1. La₂NbO₇Y (space group Ama2): MACE-MPA-0 (machine-learned potential) cell volume per atom 14.6 Å³ per atom
2. Ge₃Si₂Sn (space group P3m1), +1.6% uniaxial deformation along [1-100]: PBEsol cell volume per atom 23.9 Å³ per atom